First-principles data

Within r²SCAN molecular dynamics, the recoil ejection of Si(OH) from the surface of amorphous Si2N2O with 1.7 NH2, 3.4 OH and 3.4 NH per nm² (kick along the outward normal to the group Si(OH) as a whole, which has 1 Si-O and 2 Si-N bonds to the surface and whose Si lies 2.26 Å below the highest atom, 1.18 nm² cell at 0 K, one trajectory after a recoil of 21.47 eV, the departing fragment being the kicked atoms with any ligands that hung on them, less any that have broken away) (remark: a learned potential made the glass) is found to have a force pulling the departing fragment back (at 5.66 fs) of 8.20 eV/Å, a force pulling the departing fragment back (at 11.49 fs) of 9.68 eV/Å, a force pulling the departing fragment back (at 18.41 fs) of 9.16 eV/Å, a force pulling the departing fragment back (at 27.08 fs) of 4.72 eV/Å, a force pulling the departing fragment back (at 37.86 fs) of 3.99 eV/Å and a force pulling the departing fragment back (at 51.86 fs) of 1.95 eV/Å. The recoil ejection of HfF2 from the surface of fluorinated monoclinic HfO2(-111), with 18.3 F per nm², then modified (O replaced by 2 F: 2.3 per nm²) (HfF2 given 10.04 eV along the outward surface normal as one unit, bound by 5 Hf-F bonds, Hf 1.52 Å beneath the top atom, 1.31 nm² cell, T = 0 K, one MD run, leaving fragment counted as the kicked atoms and any ligands that stayed on them, without those that detached) was studied in r²SCAN molecular dynamics (remark: may be off, as the trajectory didn't conserve energy well), where its force pulling the departing fragment back (at 20.04 fs) equals 4.05 eV/Å, its force pulling the departing fragment back (at 38.04 fs) equals 4.88 eV/Å, its force pulling the departing fragment back (at 59.04 fs) equals 4.57 eV/Å, its force pulling the departing fragment back (at 89.04 fs) equals 3.99 eV/Å, its force pulling the departing fragment back (at 130.93 fs) equals 3.27 eV/Å and its force pulling the departing fragment back (at 177.77 fs) equals -3.37 eV/Å.